First-principles data

rhombohedral Na₃VO₄·3H₂O (11-20) in R3, rhombohedral was studied in r2SCAN, where its surface energy equals 0.57 J/m2.

orthorhombic Bi₂Ge₂S₅ in Pnma, orthorhombic was studied in r2SCAN+rVV10, where its formation energy equals -0.33 eV/atom.

triclinic MgZn₁₂Sc₁₁O₁₂ in P-1, triclinic (no spin) was studied in r2SCAN, where its volume equals 14.0 Å³/atom.

Within r2SCAN+rVV10, Cu3Te2 in P21/m (no spin) is found to have a formation energy of -0.07 eV/atom.

orthorhombic GeBPO₅ in Pmmn, orthorhombic was studied in r2SCAN+rVV10, where its calculated band gap equals 3.46 eV.

cubic Ta₂ReMn in Fm-3m, cubic was studied in r2SCAN, where its volume equals 15.3 Å³/atom.

Within r2SCAN, Zr2W3B3 in P2/m is found to have a formation energy of -0.52 eV/atom.

Within r2SCAN+rVV10, CoSiTe4 in P2/m is found to have a magnetic moment of 0.00 μB/atom.

Within r2SCAN+rVV10, Al2MoSe4 in P-1 is found to have a density of 4.63 g/cm³, an energy above competing phases of 30 meV/atom, a cohesive energy of 4.32 eV/atom and a states at Fermi level of 0.09 per eV per atom.

monoclinic Ru₂O₅ in C2/c, monoclinic (double counting: following, bands: r2scan, kelvin: 600) was studied in r2SCAN+DMFT at 600 K, where its magnetic ions' share of the states at the poorer edge of the gap by DMFT, taken as 0 if there is no gap or a wide band sets it equals 0.00 %.

Within r2SCAN, TlAsO3 in R-3 is found to have a volume of 16.8 Å³/atom.

monoclinic Sc₃ZrO₆ in P2₁/m, monoclinic was studied in r2SCAN, where its volume equals 11.1 Å³/atom.